First-principles data

| Formula | Space group | System | Method | Remark | Result |
|---|---|---|---|---|---|
| hydroxylated monoclinic ZrO2(-111), with 4.5 bridging OH per nm², carrying the product of O-H* + Ru(EtCp)2 → O-Ru(EtCp)* + EtCpH | - | H2 adsorbed, 1.33 nm² supercell | HSE06-D3(BJ)//r2SCAN+rVV10 | not checked against measurements; the precursor's own reaction is doubtful | adsorption energy for molecular (undissociated) adsorption, negative if favourable -0.21 eV |
| beta-silicon nitride | - | magnesium interstitial defect, dopant-favourable growth limit, μ_Mg − μ_Mg(elemental) = -0.99 eV | r2SCAN with HSE06 band edges | a lower state may be missing; not checked against measurements | defect formation energy at the valence band maximum (q = +2) -2.67 eV; defect formation energy at the valence band maximum (q = +1) 1.64 eV; defect formation energy at the valence band maximum (q = 0) 6.24 eV; defect formation energy at mid-gap 3.10 eV |
| single Rh atom on freestanding 1T-HfS₂ monolayer with two S vacancies at nearest sites on opposite faces | - | - | rev-vdW-DF2 on r2SCAN+rVV10 geometries | the same calculation in r2SCAN+rVV10 missed its lab check | E_bind at the most favourable binding site, free-atom reference, positive when bound 6.88 eV; transition-state energy relative to the isolated atom, for passage through the sheet -5.39 eV; energy change from an adatom on the pristine sheet to the most stable site -2.24 eV; energy at the through-sheet saddle point with respect to an adatom on the defect-free sheet -0.75 eV |
| NiCl2(10-14) with one added NiCl2 unit | - | reaction Ni(TMEDA)* + 2 Cl* → NiCl2(TMEDA)(g) (TMEDA = tetramethylethylenediamine) at the added Ni atom (originally bonded to 4 Cl), 1.44 nm² cell | HSE06-D3(BJ)//r2SCAN+rVV10 | not checked against measurements | etch product desorption energy 1.45 eV |
| CN adsorbed on Si-terminated MnP-type RhSi(011) (axes b < a < c) | - | - | r2SCAN+rVV10//rev-vdW-DF2 | the same calculation in rev-vdW-DF2 missed its lab check | E_f [CH₄(g)/NH₃(g)/H₂(g) reference] 2.78 eV |
| As substituting for Si at the coincidence interface of Si-terminated CoSi2(111) with β-Si3N4(0001) | - | most stable site, one solute atom per 0.49 nm², matched at 4:1 surface cells, rotated by 0°, Si3N4 strained by -1.2% and -1.2% | r2SCAN | an idealized interface, with no sites tried inside the Si3N4 | shortest As-Co distance from the solute 2.29 Å; shortest As-Si distance from the solute 2.75 Å; Bader charge of the arsenic solute -0.22 e; Voronoi cell volume of the As solute 14.6 Å^3 |
| amorphous InGaZnO_x (In/Ga/Zn molar ratio 1/2/1) | - | O atom (neighbours Ga at 1.86 Å (which has 5 O), In at 2.08 Å (5 O), In at 2.08 Å (5 O)), sample 2, generated by quenching, no defect introduced | r2SCAN | not checked against measurements; a learned potential made the glass | O 1s binding energy shift in the initial-state approximation, relative to the O mean in the pristine film -0.28 eV |
| Ir(111) with a quarter monolayer of O adsorbed at fcc hollows in a (2×2) pattern | - | surface Ir atom (bonded to 9 Ir, and to N of the adsorbate; 1.0 Å below the adsorbate-free surface's top heavy atom; one of 2 alike) beside intact adsorbed Zr(NMe2)4, areal coverage of 0.98 per square nanometer | PBEsol ΔSCF on r2SCAN+rVV10 geometries | its lab check passed, but had no case like this | Ir 4f7/2 binding energy (referenced to the Fermi level, calibrated to one measured line) 60.47 eV; Ir 4f7/2 chemical shift referenced to the substrate's own Ir 4f7/2 line -0.33 eV |
| gaseous Al(SiCl3)Cl2 | - | name: dichloro(trichlorosilyl)aluminium | binary-encounter-Bethe (BEB) theory on Hartree-Fock orbitals with an ωB97M-V threshold | not checked against measurements | total electron impact ionisation cross-section at 12 eV 0.235 Å²; total electron impact ionisation cross-section at 15 eV 1.85 Å²; total electron impact ionisation cross-section at 20 eV 6.83 Å²; total electron impact ionisation cross-section at 30 eV 13.5 Å²; total electron impact ionisation cross-section at 50 eV 18.8 Å²; total electron impact ionisation cross-section at 70 eV 19.7 Å² |
| IrAl | Pm-3m | free-standing 1.85 nm diameter [100] nanowire, 60 atoms per repeat, as Al30Ir30, 300 K, current along the wire | RPBE on rescaled r2SCAN geometries | not checked against measurements; the k-mesh may miscount a channel | ballistic Landauer conductance at μ − E_F = -0.2 eV 23.7 G₀; ballistic Landauer conductance at μ − E_F = -0.1 eV 22.3 G₀; ballistic Landauer conductance at μ − E_F = +0.1 eV 21.0 G₀; ballistic Landauer conductance at μ − E_F = +0.2 eV 19.8 G₀ |
| bixbyite In2O3 | Ia-3 | Rh on In's site, S6-symmetric In site, neutral, 1e20 defects/cm³ | HSE06 (partly with r2SCAN force constants) + T-matrix and Boltzmann transport | the same calculation in r2SCAN missed its lab check | lattice thermal conductivity κ_L at room temperature in the mass-only approximation for defect scattering 12.7 W/(m·K); phonon thermal conductivity at room temperature with defect-induced force-constant changes but no mass difference 12.4 W/(m·K) |
| amorphous SiO2 with 4.1 OH per nm² | - | reaction BuSH → SBu* + H* (by S-H scission, opening one of the surface's Si-O bonds; BuSH = butanethiol), 1.45 nm² cell, gas at 10 Pa | transition-state theory on ωB97M-V//r2SCAN+rVV10 | r2SCAN+rVV10 missed its lab check on sticking probabilities; a lower path may exist; one patch of a glass that a learned potential made; the product can fall back, so it assumes a further step that takes 1 s; the slab has a lower form; with estimated vibrations | log10 of the net rate per site in s⁻¹ at 150 °C, for this reaction in the absence of competing ones -11.9; log10 of the net rate per site in s⁻¹ at 250 °C, for this reaction in the absence of competing ones -12.3; log10 of the net rate per site in s⁻¹ at 350 °C, for this reaction in the absence of competing ones -12.7; log10 of the net rate per site in s⁻¹ at 450 °C, for this reaction in the absence of competing ones -12.9 |
| gaseous HfCp(OMe)3 | - | name: (cyclopentadienyl)trimethoxohafnium | binary-encounter-Bethe (BEB) theory on Hartree-Fock orbitals with an ωB97M-V threshold | not checked against measurements; Hartree-Fock's electronic state may differ from DFT's | maximum total electron-impact ionization cross section 27.0 Å²; peak position of the electron-impact ionization cross section 80 eV |
| nitrogen vacancy (V_N) in the vicinity of the Si₃N₄/Si(001) interface | - | z = 0.2 Å into a-Si₃N₄ (z = 0 at interface 2), bonding neighbors: 3 Si | HSE06 | one site in one model | total spin magnetization in charge state -1 0.00 Bohr magnetons; shortest Si-Si distance across the vacancy in charge state -1 2.44 Å |
| bare Ru(0001) | - | reaction HfCp(OMe)3 → Hf(C5H5)(OMe)2* + OMe* (HfCp(OMe)3 = (cyclopentadienyl)trimethoxohafnium) at a full inhibitor layer of butanethiol (bound by BuSH → C4H9S* + ½ H2; 5.7 per nm²), less one molecule per cell,, 1.57 nm² cell, gas at 10 Pa | transition-state theory on optB88-vdW//r2SCAN+rVV10 | not checked against measurements; from a constrained structure, not a true saddle; the final products' energy is unknown; with estimated vibrations | log10 of the net rate per site in s⁻¹ at 150 °C, for this reaction in the absence of competing ones -38.8; log10 of the net rate per site in s⁻¹ at 250 °C, for this reaction in the absence of competing ones -32.5; log10 of the net rate per site in s⁻¹ at 350 °C, for this reaction in the absence of competing ones -28.1 |
| gaseous Te(SiMe3) | - | name: (trimethylsilyl)tellurium | binary-encounter-Bethe (BEB) theory on Hartree-Fock orbitals with an ωB97M-V threshold | not checked against measurements | total electron impact ionisation cross-section at 10 eV 0.623 Å²; total electron impact ionisation cross-section at 12 eV 1.84 Å²; total electron impact ionisation cross-section at 15 eV 3.91 Å²; total electron impact ionisation cross-section at 20 eV 8.00 Å²; total electron impact ionisation cross-section at 30 eV 13.3 Å²; total electron impact ionisation cross-section at 50 eV 16.9 Å² |
| Rh(CH₂CHCH₂)₃(ads) → Rh(CH₂CHCH₂)₂(CH₂CHCH)(ads) + H(ads) on Rh(111) at an O precoverage of 5.1 nm⁻² | - | surface cell area 1.57 nm² | RPBE//rev-vdW-DF2 | - | coverage-induced shift of the transition-state energy from its clean-surface value, both relative to the gas phase 0.24 eV |
| α-Al₂O₃ (0001) (hydroxylated, bridging OH: 15.3 nm⁻²) | - | C atom (in C4H10Ga; bonded to 3 H and C; one of 2 alike) of the adsorbed product of the step O-H* + GaEt3 → O-GaEt2* + C2H6, areal coverage of 0.73 per square nanometer | r2SCAN on r2SCAN+rVV10 geometries | the product may have lower forms | Bader atomic charge q(C) in the electronic ground state -0.01 e; final-state Bader charge of C, including the core-hole charge -1.07 e; screening electrons gained by the adsorbate with the core hole (Bader count, which overstates charge transfer) 0.10 |
| gaseous GaBr3(thf)⁻ | - | doublet, in loosely held pieces, anion of: tribromo(tetrahydrofuran)gallium | ωB97X-D3(BJ) | - | minimum interatomic separation between Ga and Br 2.393 Å; internuclear separation R(Ga–O) 5.172 Å |
| a-MoO₃ vs. a-SiO₂ substrate pair (the former modeling Mo native oxide with 4.1 OH/nm², the latter with 4.1 OH/nm²) | - | initial uptake of MoOF4 with no inhibitor, partial pressure of the precursor: 10 Pa | transition-state theory on r2SCAN+rVV10 (no better than guessing on published processes) | this method missed its lab check on sticking probabilities; first steps on ideal surfaces, not a film's selectivity; one patch of a glass that a learned potential made; the slab has a lower form; this approach missed its lab check on selectivity; uptake on oxidised Mo is rough | orders of magnitude in uptake-rate ratio, oxidized Mo over SiO₂, at 250 °C -2.7; orders of magnitude in uptake-rate ratio, oxidized Mo over SiO₂, at 400 °C -1.8; orders of magnitude in uptake-rate ratio, oxidized Mo over SiO₂, at 550 °C -1.1 |
| Li-Hf co-doped wurtzite GaN with 12.5% Li and 25% Hf on the cation sites | - | σ = 0, single SQS configuration, Ga₃₀Hf₁₂Li₆N₄₈ | r2SCAN+rVV10 | - | mean Z*_⊥(Ga), perpendicular to c 2.74 e; mean Z*_zz of Ga (z ∥ c) 2.89 e; mean Z*_⊥(Li), perpendicular to c 0.95 e; mean Z*_zz of Li (z ∥ c) 1.04 e; mean Z*_⊥(Hf), perpendicular to c 3.54 e; mean Z*_zz of Hf (z ∥ c) 4.18 e |
| 2H-WS₂ (space group P63/mmc) with P replacing 2.08% of the S atoms (7.7×10²⁰ cm⁻³) | - | non-SOC calculation, bulk layered phase, ordered array of charge-neutral dopants, undoped lattice constants from r2SCAN+rVV10 | r2SCAN on r2SCAN+rVV10 geometries | not checked against measurements | Fermi level position below the valence band maximum 0.397 eV; depth of E_F below the CB edge 1.474 eV |
| 2H-molybdenum diselenide | P6₃/mmc, No. 194 | gallium dopant on a molybdenum site | DD-RSH-CAM | this method missed its lab check on levels | 0–0 transition energy for electron capture starting from charge state 0 0.86 eV; E_rel (e⁻ capture at q = 0) 0.04 eV; peak emission energy E_em for electron capture at charge 0 (if radiative) 0.82 eV; free-to-bound emission linewidth at room temperature (electron capture in charge state 0) 0.10 eV |
| the gas-phase dissociative ionization e⁻ + MoCl5(AsH3) → MoCl4(AsH3)⁺ + Cl + 2 e⁻ | - | - | B2GP-PLYP-D3(BJ)//ωB97X-D3(BJ) | not checked against measurements | thermodynamic energy threshold E_thr at 0 K 10.20 eV |